With r2SCAN with half a core hole, we obtain for an O atom (neighbours Ga at 1.81 Å (which has 4 O), In at 2.07 Å (6 O), In at 2.26 Å (6 O)) in amorphous InGaZnO4 (cooled at 270 K/ps) (defect-free, quenched sample 1, 1 eV broadening, energy scale calibrated to ZnO's measured peak) (remark: not checked against measurements; a learned potential made the glass) a σ_peak (O K-edge absorption, 1st of 3 peaks) of 0.97 Mb, an oxygen K-edge photoabsorption cross section at peak 2 of 3 of 0.86 Mb and an absolute height of the 3rd of 3 oxygen K-edge absorption peaks of 0.82 Mb.